At the LAK on r2SCAN geometries level, an O atom (neighbours Ga at 1.89 Å (which has 4 O), In at 2.10 Å (4 O), In at 2.14 Å (3 O); 2.63 Å from the defect) at an O vacancy holding one H (charge 0; as H on metal; the missing O was bonded to 2 In and 1 Ga; nearest metals Ga at 1.6 Å, In at 2.3 Å, In at 3.2 Å, Ga at 3.3 Å and In at 3.6 Å) in underdense amorphous InGaZnO$_4$ of density 4.75 g/cm³ (remark: a learned potential made the glass; this form is never the stable one in HSE06) shows a net s spin on the atom (in its PAW sphere) of 0.012 electrons and a net p spin on the atom (in its PAW sphere) of 0.064 electrons.
According to harmonic transition-state theory on optB88-vdW//rev-vdW-DF2, the elementary step TaNF$_2$* → TaF$_2$* + N* over the nitrogen-terminated (10$\bar{1}$1) facet of ε-phase TaN (remark: the same calculation in rev-vdW-DF2 missed its lab check on barriers; the saddle has no imaginary mode on a rigid slab) has a log10 of the forward rate constant in s⁻¹ (200 °C) of -1.5, a log10 of the forward rate constant in s⁻¹ (300 °C) of 1.0, a log10 of the forward rate constant in s⁻¹ (400 °C) of 2.8 and a log10 of the backward rate constant in s⁻¹ (300 °C, per site at unit coverages) of 8.9.
At the harmonic free energies on r2SCAN+rVV10//rev-vdW-DF2 level, NH$_3$ overlayer on Ru(0001) (slab cell with a surface area of 1.02 nm²) (remark: rough, and ignores reactions) shows an equilibrium coverage (200 °C, under 10 Pa of NH3) of 2.0 per nm², an equilibrium coverage (300 °C, under 10 Pa of NH3) of 0.0 per nm² and an equilibrium coverage (400 °C, under 10 Pa of NH3) of 0.0 per nm².
At the r2SCAN+rVV10 level, polar orthorhombic (Pca21) ZrO2 with Gd on 6.25% of the cation sites, Sc on 6.25% of the cation sites and compensating vacancies on 3.12% of the O sites (stress-free, one quasi-random Zr28Gd2Sc2O62 cell) (remark: a more distorted form of the stress-free polar phase is lower) shows a density of 5.978 g/cm³ and an effective polar phonon frequency of 287 cm-1.
At the ωB97M-V//ωB97X-D3(BJ) level, the ZrCl$_2$(NH$_2$)⁻ + NH$_2$ channel of dissociative attachment to ZrCl$_2$(NH$_2$)$_2$ in the gas phase (remark: not checked against measurements) shows a thermochemical threshold energy at 0 K of 3.30 eV.
At the PBEsol on r2SCAN+rVV10 geometries level, Ga in place of Al at the 180° domain wall on (10-10) in wurtzite AlN (the zigzag inversion boundary IDB*, charge 0, one defect per 93 Å² of wall) (remark: not checked against measurements) shows a binding energy to the wall (positive if they attract) of 0.001 eV and a size of its energy difference between the two domains of 0.000 eV.
According to r2SCAN+rVV10, La-doped rutile TiO$_2$ with 2 La replacing Ti and 2 interstitial H per 8 formula units (most stable of the configurations tested, unstressed P$\bar{1}$ structure) (remark: not checked against measurements; the rutile cell is probably only metastable; the rutile cell is partly reconstructed) has an effective coordination number of La of 5.6, a largest displacement of La from its ideal site of 0.81 Å, a largest displacement of O from its ideal site of 0.77 Å, a mean bond length of H of 0.974 Å, a shortest bond of H of 0.974 Å and an effective coordination number of H of 1.
At the r2SCAN+rVV10 level, the reaction SiH3CH3(g) → SiH2CH3* + H* (dissociative adsorption) at the two atoms of one dimer (bare Ge and bare Ge) on clean Ge(001)-(2×1) (in-plane supercell area 2.56 nm²) shows a zero-point correction to the activation barrier (from the adsorbed state) of -0.05 eV, a zero-point correction to the transition-state energy (relative to the separated reactants) of -0.03 eV, a zero-point correction to the adsorption energy before reaction of 0.02 eV and a zero-point correction to the reaction energy (from the separated reactants to the product) of 0.02 eV.
At the ωB97M-V/C-PCM//B3LYP-D4 level, the aqueous cleavage of the Sn-O bond of Sn(OH)3-OSn(OH)3 (a cluster model of SnO2) by F⁻ (4 further explicit waters, etchant at 1 mol/L, an alternative to the lowest path found, a path on which the metal first binds the new group) (remark: this method missed its lab check; the metal has fewer neighbors than in many solids, so may react far more easily than its film; the metal may hold too few waters; ωB97M-V's barriers on metals are below measured ones; forms with a further bridge, which can be much lower, were left out) shows a Gibbs energy barrier at 25 °C (largest rise from the reactants or any minimum reached first) of 57.0 kJ/mol.
At the ωB97M-V//r2SCAN+rVV10 level, Hf(OMe)4 adsorbed on β-Si3N4(0001) with 6.0 NH2 and 6.0 NH per nm² (coverage 0.67 per nm², intact) (remark: not checked against measurements; counts from the monomer, though the vapour can be largely dimers) shows an adsorption energy (negative if bound) of -1.24 eV.
At the LAK level, Zr$_3$AlN (No. 63) (r2SCAN-optimized geometry with lattice parameters a < c < b) shows a ballistic conductance per area (across the (111) plane) of 0.659 ×10¹⁵ S/m².
At the HSE06 ΔSCF on r2SCAN+rVV10 geometries level, a Hf atom (in C12H15HfS; bonded to 10 C and S, and to O of the surface) of the adsorbed product of the step O-Hf(MeCp)2(OMe)* + H2S → O-Hf(MeCp)2(SH)* + MeOH (earlier: Hf(MeCp)2Me(OMe) binds at O-H and loses Me as CH4) on silanol-terminated SiO$_2$ (α-cristobalite, (101) face) with 4.9 single ≡Si–OH sites per nm² (adsorbed at an areal density of 0.61/nm²) (remark: its lab check passed, but had no case like this; its calibration, in a metal, may not carry over; the product may have lower forms; less sure for a transition metal in a compound) shows a core-level Hf 4f7/2 binding energy (from the vacuum level of the adsorbate-free surface, calibrated to one measured line) of 21.60 eV.
According to ωB97M-V//r2SCAN+rVV10, the H$_2$/monoclinic ZrO$_2$($\bar{1}$11) adsorption system, bare surface (intact molecule, surface coverage 0.75 nm^-2) has an adsorption energy (negative if bound) of -0.20 eV.
At the ωB97X-D3(BJ) level, gaseous CF3CH2CHF2 (name: 1,1,1,3,3-pentafluoropropane) shows a zero-point energy of 1.820 eV.
At the scalar-relativistic LDA level, an isolated neutral Ca–Ca atom pair (lowest potential curve found, separated-atom asymptote set to zero) (remark: not checked against measurements) shows an interaction energy (3 Å apart) of 0.378 eV, an interaction energy (3.25 Å apart) of 0.042 eV, an interaction energy (3.5 Å apart) of -0.203 eV and an interaction energy (3.75 Å apart) of -0.308 eV.
According to HSE06 (partly with r2SCAN force constants) + T-matrix and Boltzmann transport, a Fe substitutional on Si (Fe$_{Si}$) in 4H-SiC (4H structure, defects on Si(h) at 1 × 10²⁰ cm⁻³, charge -1, 5 unpaired spins, phonon scattering by carriers excluded, 300 K, BTE-RTA) (remark: the same calculation in r2SCAN missed its lab check on dopants that give free carriers; the defect's scattering is probably a little low; leaves out scattering by the defect's spin or reorientation) has a phonon frequency (below which 50% of the heat is carried) of 3.0 THz and a phonon mean free path (below which 50% of the heat is carried) of 1400 nm.